Task: estimate the HSE06 hybrid DFT result for Ga on Zr's site next to N on O's site in monoclinic ZrO2 (space group P21/c) (charge -1, spin 1/2, on the O site with 3 Zr at a mean 2.09 Å, about C1 symmetry, nucleus: Zr with 6 O at 2.04 to 2.27 Å and 1 N at 2.20 Å, 2.2 Å from the atom with the most spin) (remark: this charge is never the stable one; the isotropic part is numerically unsure by about 3 MHz; the isotropic part lacks core polarization).
Answer: a_iso(⁹¹Zr) 15.4 MHz

Q: What does r2SCAN on HSE06 geometries give for W_{Hf}–F_{O} in hafnium zirconate (space group Pc) (polar orthorhombic phase, Hf and Zr in alternate (001) planes, charge +1, spin 1, on the O site with 2 Hf and 1 Zr at a mean 2.11 Å, about C1 symmetry, nucleus: Zr with 7 O at 2.03 to 2.29 Å, 3.38 Å from the atom with the most spin) (remark: hardly checked against measurements for such a metal; the isotropic part is numerically unsure by about 3 MHz; the isotropic part lacks core polarization; in a test radical the isotropic part was over 25% off the all-electron value)?
A: The a_iso(⁹¹Zr) is -7.03 MHz.